Calculated properties

[r2SCAN with spin–orbit coupling] Cs2MgFe(CN)6 (space group Fm-3m), holes: Seebeck coefficient at 900 K (doping 1e+18 per cm³) = 838 μV/K, Seebeck coefficient at 900 K (doping 1e+19 per cm³) = 640 μV/K, Seebeck coefficient at 900 K (doping 1e+20 per cm³) = 441 μV/K, Seebeck coefficient at 900 K (doping 1e+21 per cm³) = 242 μV/K
[r²SCAN] half-Heusler PdYSb: largest shear thickness coupling k2 = 1.4 %, largest clamped film e31f = 0.37 C/m², largest harvesting figure = 0.83 GPa
[r²SCAN] 3R-calcium digermanide (space group R-3m): mean on site force constant (Ca) = 73 N/m, mean on site force constant (Ge) = 128 N/m
[r²SCAN] La2Ag2O2TeSe (space group P4mm) (remark: signs depend on the cell's orientation): electrons' part of the Pockels coefficient (r33) = 0.22 pm/V, electrons' part of the Pockels coefficient (r13) = -0.40 pm/V, electrons' part of the Pockels coefficient (r51) = -0.42 pm/V
[r²SCAN] Ru2ZnO6 (space group P321), at 300 K: frequency below which heat is carried in 100 nm grains (50%) = 93 cm-1, frequency below which heat is carried in 100 nm grains (90%) = 237 cm-1
[r2SCAN+rVV10] Ag2BaSiTe2Se2 (space group C2): highest phonon frequency = 421 cm-1, highest longitudinal phonon frequency at gamma = 421 cm-1, mean phonon frequency = 127 cm-1, Debye temperature of the mean phonon frequency = 244 K, widest phonon gap = 157 cm-1, zero point energy = 23.7 meV/atom
[r²SCAN] silver(I) orthoborate (space group R-3c): nearest neighbours (B–O) = 1.38 Å, nearest neighbours (Ag–O) = 2.13 Å
[r²SCAN] ULiN2 (space group I41/amd), at 600 K: frequency below which heat is carried in 100 nm grains (50%) = 73 cm-1, frequency below which heat is carried in 100 nm grains (90%) = 401 cm-1
[r²SCAN] InSrF5 (space group C2/c): mean on site force constant (Sr) = 128 N/m, mean on site force constant (In) = 364 N/m, mean on site force constant (F) = 103 N/m
[r2SCAN+U] La2FeCrO6 (space group P21/c): vibrational free energy (50 K) = 59 meV/atom, vibrational free energy (100 K) = 58 meV/atom, vibrational free energy (200 K) = 48 meV/atom, vibrational free energy (298 K) = 30 meV/atom, vibrational free energy (600 K) = -62 meV/atom, vibrational free energy (1000 K) = -240 meV/atom
[r²SCAN] Ca19Ag8N7 (space group Fm-3m) (remark: has imaginary modes): most imaginary phonon frequency = -35 cm-1, highest phonon frequency = 521 cm-1
[r2SCAN+rVV10] Bi5AgTe8 (space group F-43m): isochoric specific heat at 298 K = 0.158 J/(g K)
[r2SCAN+rVV10] CuSb6O16S2 (space group P-1): mean on site force constant (Cu) = 203 N/m, mean on site force constant (Sb) = 269 N/m, mean on site force constant (O) = 273 N/m, mean on site force constant (S) = 1155 N/m
[r²SCAN] GaMg2CuS4 (space group I-42m), at 600 K: frequency below which heat is carried (50%) = 41 cm-1, frequency below which heat is carried (90%) = 135 cm-1
[r2SCAN with spin–orbit coupling] rubidium cobalticyanide (space group P21/c), electron transport (remark: The electrons are so heavy that they may hop rather than move in bands, which the calculation assumes): Seebeck coefficient at 900 K (doping 1e+18 per cm³) = -804 μV/K, Seebeck coefficient at 900 K (doping 1e+19 per cm³) = -606 μV/K, Seebeck coefficient at 900 K (doping 1e+20 per cm³) = -407 μV/K, Seebeck coefficient at 900 K (doping 1e+21 per cm³) = -203 μV/K
[r²SCAN] ordered Cd0.25Zn0.75O (space group Pmn21): rms displacement at 298 K (O, a) = 0.090 Å, rms displacement at 298 K (O, b) = 0.091 Å, rms displacement at 298 K (O, c) = 0.096 Å